First-principles data

* amorphous InGaO_x (In/Ga = 3/1), H atom (neighbours In at 1.87 Å (which has 5 O), In at 1.92 Å (5 O); nearest O at 2.31 and 2.58 Å) at an O vacancy with one H 3.2 Å away (charge 0; as H on metal; the missing O was bonded to 4 In; the metals nearest to the vacant site are In at 1.9 Å, In at 2.0 Å, In at 2.4 Å, In at 3.8 Å and In at 3.8 Å): LAK on r2SCAN geometries (remark: not checked against measurements; a learned potential made the glass; it may ionize in a larger cell; this form is never the stable one in HSE06) ¹H a_iso 20.7 MHz, principal ¹H hyperfine coupling constant of least magnitude 19.5 MHz, ¹H hyperfine interaction along the principal axis of second-strongest coupling 19.9 MHz, ¹H A-tensor principal value (largest by absolute value) 22.8 MHz
* amorphous In-Ga-Zn oxide (In:Ga:Zn = 1:1:2), H atom (neighbours Ga at 1.61 Å (which has 3 O), Ga at 1.79 Å (4 O); nearest O at 2.48 and 2.49 Å) at an O vacancy with one H 3.1 Å away (charge 0; as H on metal; the missing O was bonded to 2 Ga and 1 Zn; the metals nearest to the vacant site are In at 1.9 Å, Zn at 2.2 Å, Ga at 2.7 Å, In at 3.0 Å and Ga at 3.1 Å): HSE06 on r2SCAN geometries (remark: not checked against measurements; a learned potential made the glass; it may ionize in a larger cell; this form is never the stable one in HSE06) ¹H a_iso 3.4 MHz, principal ¹H hyperfine coupling constant of least magnitude 2.3 MHz, ¹H hyperfine interaction along the principal axis of second-strongest coupling 2.4 MHz, ¹H A-tensor principal value (largest by absolute value) 5.5 MHz
* amorphous GaZnO_x (Ga/Zn = 1/5), H that isn't a hydroxyl's at an O vacancy holding one H (charge 0; with one electron trapped on metals): r2SCAN (remark: not checked against measurements; a learned potential made the glass; such forms are almost never the stable ones; most sites may ionize in a larger cell; some sites aren't minima in HSE06) A_iso(¹H) (avg. of 25 sites) 69 MHz, lowest ¹H A_iso among 25 sites 4.0 MHz, maximum ¹H Fermi contact term among 25 sites 219 MHz, 1σ(A_iso) for ¹H over 25 sites 68 MHz, A_iso, ¹H (mean, 4 sites bonded to 1 Ga and 1 Zn) 97 MHz, ¹H Fermi-contact hyperfine coupling, mean of the 15 sites with 2 bonded Zn 70 MHz
* amorphous In-Ga-Zn oxide (In:Ga:Zn = 2:1:2), H atom (neighbours In at 1.79 Å (which has 5 O), In at 1.98 Å (5 O); nearest O at 2.47 and 2.52 Å) at an O vacancy with one H 3.8 Å away (charge 0; as H on metal; the missing O was bonded to 2 In and 1 Zn; the metals nearest to the vacant site are Zn at 1.6 Å, Ga at 1.8 Å, Zn at 2.2 Å, Zn at 3.1 Å and In at 3.1 Å): LAK on r2SCAN geometries (remark: not checked against measurements; a learned potential made the glass; this form is never the stable one in HSE06) ¹H a_iso 8.7 MHz, principal ¹H hyperfine coupling constant of least magnitude 7.7 MHz, ¹H hyperfine interaction along the principal axis of second-strongest coupling 8.1 MHz, ¹H A-tensor principal value (largest by absolute value) 10.3 MHz
* a-In–Ga–Zn–O with cation ratio In:Ga:Zn = 1:4:1, H that isn't a hydroxyl's at an O vacancy holding one H (charge 0; with one electron trapped on metals): r2SCAN (remark: not checked against measurements; a learned potential made the glass; such forms are almost never the stable ones; most sites may ionize in a larger cell; some sites aren't minima in HSE06; some sites have a separate and much higher structure than the next lower charge's) A_iso, ¹H (mean, 3 sites bonded to 1 In and 1 Ga) 55 MHz
* amorphous InGaO_x (In/Ga = 1/2), H atom (neighbours Ga at 1.56 Å (which has 3 O), Ga at 2.06 Å (4 O); nearest O at 2.38 and 2.54 Å) at an O vacancy with one H 3.7 Å away (charge 0; as H on metal; the missing O was bonded to 3 Ga; the metals nearest to the vacant site are Ga at 1.8 Å, Ga at 1.9 Å, In at 2.7 Å, Ga at 2.9 Å and Ga at 3.8 Å): HSE06 on r2SCAN geometries (remark: not checked against measurements; a learned potential made the glass; this form is never the stable one in HSE06) ¹H a_iso 8.3 MHz, principal ¹H hyperfine coupling constant of least magnitude 7.2 MHz, ¹H hyperfine interaction along the principal axis of second-strongest coupling 7.8 MHz, ¹H A-tensor principal value (largest by absolute value) 10.0 MHz
* amorphous InZnO_x (In/Zn = 1/1), H atom (neighbours Zn at 1.68 Å (which has 3 O), In at 2.04 Å (5 O); nearest O at 2.72 and 2.87 Å) at an O vacancy holding one H (charge 0; as H on metal; the missing O was bonded to 2 In and 1 Zn; nearest metals Zn at 1.9 Å, In at 2.1 Å, In at 2.9 Å, In at 3.2 Å and In at 3.4 Å): r2SCAN (remark: not checked against measurements; a learned potential made the glass; it may ionize in a larger cell; this form is never the stable one in HSE06) ¹H a_iso 55.8 MHz, principal ¹H hyperfine coupling constant of least magnitude 52.8 MHz, ¹H hyperfine interaction along the principal axis of second-strongest coupling 53.0 MHz, ¹H A-tensor principal value (largest by absolute value) 61.5 MHz
* amorphous In-Zn oxide (In:Zn = 1:2), H atom (neighbours Zn at 1.65 Å (which has 4 O), In at 1.85 Å (4 O); nearest O at 2.57 and 2.69 Å) at an O vacancy with one H 2.4 Å away (charge 0; as H on metal; the missing O was bonded to 2 In and 1 Zn; the metals nearest to the vacant site are In at 1.8 Å, Zn at 1.8 Å, In at 2.4 Å, In at 3.1 Å and Zn at 3.7 Å): HSE06 on r2SCAN geometries (remark: not checked against measurements; a learned potential made the glass; this form is never the stable one in HSE06) ¹H a_iso 16.8 MHz, principal ¹H hyperfine coupling constant of least magnitude 14.8 MHz, ¹H hyperfine interaction along the principal axis of second-strongest coupling 14.9 MHz, ¹H A-tensor principal value (largest by absolute value) 20.6 MHz
* amorphous GaZnO_x (Ga/Zn = 2/1), H atom (neighbours Ga at 1.72 Å (which has 3 O), Ga at 1.74 Å (4 O); nearest O at 2.69 and 2.82 Å) at an O vacancy holding one H (charge 0; as H on metal; the missing O was bonded to 2 Ga and 1 Zn; nearest metals Ga at 1.8 Å, Ga at 1.9 Å, Zn at 3.3 Å, Ga at 3.3 Å and Ga at 3.3 Å): r2SCAN (remark: not checked against measurements; a learned potential made the glass; the structure isn't a minimum in HSE06; it may ionize in a larger cell; this form is never the stable one in HSE06) ¹H a_iso 9.9 MHz, principal ¹H hyperfine coupling constant of least magnitude 8.0 MHz, ¹H hyperfine interaction along the principal axis of second-strongest coupling 8.2 MHz, ¹H A-tensor principal value (largest by absolute value) 13.6 MHz